Simulation summary

Compound & Case & Theory & Remark & Molar reaction enthalpy Δ$_{r}$H at T = 298 K [kJ mol⁻¹] & Reaction free energy ΔG at 100 °C and 1 bar [kJ mol⁻¹] & Reaction free energy ΔG at 200 °C and 1 bar [kJ mol⁻¹] & Reaction free energy ΔG at 300 °C and 1 bar [kJ mol⁻¹] & Reaction free energy ΔG at 400 °C and 1 bar [kJ mol⁻¹] \\
\hline
the gas-phase reaction Si(CH3)3(NHSi(CH3)3) + Si(NH2)(OSiH3)3 → Si(CH3)3(NH2) + Si(CH3)3(NHSi(OSiH3)3) & second reactant: a molecular model of an amino group on oxide; surface modeled: silicon oxynitride & ωB97M-V//ωB97X-D3(BJ) & not checked against measurements & -6.0 & -2.6 & -1.5 & -0.4 & 0.7 \\
the gas-phase protolysis Hf(CH3O)(NH2)3 + NH3 → Hf(NH2)4 + CH3OH & - & ωB97M-V//ωB97X-D3(BJ) & this method missed its lab check on transition metals' reaction enthalpies & 76.5 & 71.3 & 68.7 & 65.8 & 62.7 \\